Task: estimate the rev-vdW-DF2 result for NiCp(NO) adsorbed on Ni/Si-terminated NiSi(111) precovered with 5.2 CH3 per nm² (simulation cell of 1.16 nm² in the surface plane) (remark: the layer rearranges into a higher form than its reference, and a lower one may exist; an adsorbed state may be short-lived).
Answer: Ni-N bond length of the adsorbed species 1.96 Å and N-O bond length of the adsorbed species 1.45 Å